Calculated properties

At the rev-vdW-DF2 level, Y2AuCu (space group Fm-3m) shows a formation energy of -0.6 eV/atom. At the rSCAN level, C22H8NiO6S12 (space group P21/c) (at 1.5 GPa) (remark: doubtful) shows a mean electron effective mass of 1.78 m_e.